{"formula": "Tl2NiBr5", "sg": "I4mm", "xc": "r²SCAN+U+rVV10", "magnetization M [μB per atom]": 0.12}
{"formula": "RbCeTe4", "sg": "P4/nbm", "xc": "r²SCAN+rVV10", "magnetization M [μB per atom]": 0.00}